With HSE06 hybrid DFT, we obtain for the Sn_{Si} defect (site 4 of 4) in 8H-silicon carbide (P6₃mc) (3.12% Sn doping) a calculated max. energy gap near E_F of 2.510 eV and a calculated gap between the highest occupied and lowest unoccupied levels of 2.510 eV. When undoped SiC (8H, P63mc) is measured, the band gap is 2.86 eV (indirect, exciton gap).